Calculated properties

When the silicon-nitrogen pair (Si_Zr–N_O) in monoclinic zirconia (charge 0, spin 1/2, on the O site with 4 Zr at a mean 2.21 Å, about C1 symmetry, nucleus: Zr with 6 O at 2.00 to 2.27 Å and 1 N at 2.86 Å, 2.86 Å from the atom with the most spin) is calculated with HSE06 (remark: this charge is never the stable one; the isotropic part lacks core polarization), the b(⁹¹Zr) (axial hf coupling, A∥ = a + 2b) is -1.37 MHz. When the lanthanum-fluorine pair (La_Zr–F_O) in HZO [#7] (polar orthorhombic phase, Hf and Zr in alternate (001) planes, charge -1, spin 1/2, on the O site with 1 Hf and 2 Zr at a mean 2.11 Å, about C1 symmetry, nucleus: Zr with 7 O at 2.07 to 2.22 Å, 3.3 Å from the atom with the most spin) is calculated with HSE06 (remark: hardly checked against measurements for such a metal; this charge is never the stable one; the orbital term is left out, and may be large; the isotropic part lacks core polarization), the b(⁹¹Zr) (axial hf coupling, A∥ = a + 2b) is -3.10 MHz.